DFT results

Formula & Symmetry & Case & Method & Remark & Result & expt. \\
\hline
AgYSe$_2$ & #12 & -1% (010) biaxial strain & HSE06 & - & calculated minimum direct band gap 2.610 eV & - \\
ordered Mg$_{0.25}$Cd$_{0.25}$Zn$_{0.5}$Se & #38 & - & PBEsol & without LO-TO splitting & highest phonon wavenumber at q = 0 (without LO–TO splitting) 297 1/cm & - \\
ordered Hf$_{1.5}$Ti$_{0.5}$Pb & #42 & - & HSE06 & without LO-TO splitting & highest phonon wavenumber at q = 0 (without LO–TO splitting) 239 1/cm & - \\
AuSrAs & #187 & - & PBEsol & - & formation energy per atom -0.9 eV atom⁻¹ & - \\
ordered Ga$_{0.75}$Al$_{0.25}$As$_{0.5}$Sb$_{0.5}$ & #25 & +0.8% (100) biaxial strain & PBEsol & without LO-TO splitting & highest phonon wavenumber at q = 0 (without LO–TO splitting) 342 1/cm & - \\
CuNi$_2$Ru & #187 & (11-20) plane strained biaxially by +1%, remaining dimensions unchanged & r2SCAN+rVV10 & - & N(E) within ~0.2 eV of E$_F$ 0.997 states/eV per atom; average Fermi velocity 3.434 10⁵ m/s; total energy per atom referenced to zero strain 3.830 meV/atom; mean in-plane normal stress in the tension-positive convention 5.085 GPa & - \\
InWO$_4$ & #65 & +1% (001) biaxial strain & r2SCAN & - & lowest Γ-point phonon frequency excluding acoustic modes (imaginary reported as negative) 99.42 1/cm & - \\
Mo$_2$NbSi$_6$ & #21 & - & PET-MAD-S 1.6 (machine-learned potential) & - & isotropic shear modulus μ (Hill approximation) 140.5 GPa; Hill Young's modulus E$_H$ 330.1 GPa; Poisson's ratio from the Hill-averaged bulk and shear moduli 0.175; speed of sound (longitudinal, polycrystalline) 7.625 km/s; shear sound speed (polycrystalline) 4.785 km/s; θ$_D$^el 656.6 K & - \\
AuAg$_3$Li$_4$S$_4$ & #12 & - & rev-vdW-DF2 & doubtful: it includes the strain energy of another functional's geometry & formation energy per atom -0.8 eV atom⁻¹ & - \\
ZnPb$_3$S$_2$Se$_2$ & #160 & - & revM11 & - & calculated band gap 5.3 eV & - \\
SbO$_2$At & #63 & - & rVV10 & without LO-TO splitting & highest phonon wavenumber at q = 0 (without LO–TO splitting) 605 1/cm & - \\
W$_3$NbSi$_8$ & #47 & - & HSE06 & - & θ$_D$^el 629.7 K & - \\
Ga$_2$NiSe$_4$ & #82 & - & PBEsol & - & volumetric mass density 5.484 g/cm³; average nearest-neighbor distance ⟨d$_{NN}$⟩ 2.346 Å; cell parameter a 5.356 Å; c-axis length 10.85 Å; average Ni-site bond length (4 nearest neighbors) 2.311 Å & - \\
NbNiCo4 & F-43m & - & HSE06 & doubtful & average volume per atom 12 A^3/atom & - \\
WV & #65 & - & SevenNet-0 (machine-learned potential) & - & highest Gamma-point phonon wavenumber of the calculated cell 196.1 1/cm & - \\
Al$_5$CoY & #123 & - & MACE-MPA-0 (machine-learned potential) & - & average volume per atom 17 A^3/atom & - \\
VTa$_2$N$_3$ & #190 & - & WC & - & N(E) within ~0.4 eV of E$_F$ 0.258 states/eV per atom & - \\
LiS8 & P-1 & at 3 GPa & HSE06+D3(BJ) & - & calculated band gap 0.0 eV & - \\
Ti$_3$Y & #63 & cell parameters taken from ScTi$_3$ & r2SCAN & - & bulk resistivity at room temperature 71 micro-ohm cm & - \\
GaInSTe$_2$ & #9 & -1.5% (001) biaxial strain & PBEsol & without LO-TO splitting & highest phonon wavenumber at q = 0 (without LO–TO splitting) 361 1/cm & - \\
ordered In$_{0.5}$Al$_{0.5}$N & #156 & -1% (11-20) biaxial strain & GW (G₀W₀@r2SCAN) & - & calculated band gap 2.2 eV & In0.5Al0.5N (alloy, wurtzite, P63mc): optical gap = 2.56 eV (film, sputtered on sapphire, degenerate n-type 10^20-10^21 cm-3, Burstein-Moss shifted) \\
ZnCdMgO$_3$ & #156 & - & r2SCAN-L & - & average volume per atom 13 A^3/atom & - \\
ZrWS$_2$Se$_2$ & #156 & (0001) plane strained biaxially by +1.6%, remaining dimensions unchanged & HSE12s & - & N(E) within ~0.2 eV of E$_F$ 0.225 states/eV per atom & - \\
ZrSe$_2$I$_2$ & #12 & +2% (001) biaxial strain & r2SCAN+D3(BJ) & without LO-TO splitting & highest phonon wavenumber at q = 0 (without LO–TO splitting) 320 1/cm & - \\